Calculated properties

When β-TiAl$_2$O$_5$ (space group Cmcm) is calculated with r²SCAN, the average static dielectric constant is 13.8, the mean polar optical phonon energy is 94 meV and the average phonon energy ⟨ħω⟩ is 57 meV.
When In$_3$AgP$_2$Se$_2$ (space group P-4m2) is calculated with r²SCAN, the average static dielectric constant is 12.0, the mean polar optical phonon energy is 31 meV and the average phonon energy ⟨ħω⟩ is 20 meV.
We ran r²SCAN on ordered In$_{0.75}$Al$_{0.25}$P (space group P-43m) and found that its average static dielectric constant is 11.7, its mean polar optical phonon energy is 44 meV and its average phonon energy ⟨ħω⟩ is 29 meV.
We ran r²SCAN on GaCd$_2$CuSe$_4$ (space group I-42m) and found that its average static dielectric constant is 11.2, its mean polar optical phonon energy is 25 meV and its average phonon energy ⟨ħω⟩ is 17 meV.